Simulation summary

trigonal Ac2GeCl2 (P-3m1) was studied in r2SCAN+rVV10 shifted to the HSE06 gap, where its static refractive index n(0) equals 3.00, its high-frequency dielectric constant ε_∞ equals 9.00, its RI at 589 nm equals 2.80, its long-wavelength birefringence equals 0.389, its birefringence value (Δn) at λ = 589 nm equals 0.590 and its photon energy at which the direct absorption coefficient reaches 1 μm⁻¹ equals 1.12 eV.
Within r2SCAN meta-GGA, orthorhombic Sc6NiCu5 (Cmmm) is found to have a Sc 3d PDOS at E_F (states/eV/Sc atom) of 0.72, a Ni 3d PDOS at E_F (states/eV/Ni atom) of 0.37 and a Cu 3d PDOS at E_F (states/eV/Cu atom) of 0.11.
orthorhombic Ba2PtAg (Amm2) was studied in r2SCAN meta-GGA, where its optical absorption per unit volume of a small spherical particle in water between 400 and 700 nm equals 20 μm²/μm³ and its optical absorption per unit volume of a small spherical particle in water between 700 and 1350 nm equals 8.7 μm²/μm³.
Within r2SCAN meta-GGA, monoclinic CsRh5Se8 (C2/m) is found to have a V_zz(Cs) of 8.13 ×10²¹ V/m², a η of the EFG at Cs of 0.93, a magnitude of the Cs quadrupole coupling constant of 0.674 MHz and a max. NQR freq. (Cs) of 0.131 MHz.
tetragonal Ca5Ge2Si (I4/mcm) was studied in r2SCAN meta-GGA, where its mean Bader atomic volume of calcium equals 16.4 Å^3, its mean Bader atomic volume of germanium equals 38.8 Å^3 and its mean Bader atomic volume of silicon equals 58.3 Å^3.
Within r2SCAN meta-GGA, monoclinic EuAsO2I (P2_1/m) is found to have a shortest As–O bond length of 1.77 Å, a shortest Eu–O bond length of 2.47 Å and a shortest Eu–I bond length of 3.30 Å.
Within r2SCAN meta-GGA, tetragonal Na2BeSiS4 (I-4) is found to have a silicon 3p occupation number per atom of 2.2, a sulfur 3p occupation number per atom of 4.8 and a sulfur 3p band centre (filled states only, valence band top at zero) of -1.81 eV.
orthorhombic Ba2AgSb3 (Fmmm) was studied in r2SCAN+rVV10, where its V_zz(Ag) equals 9.74 ×10²¹ V/m² and its η of the EFG at Ag equals 0.72.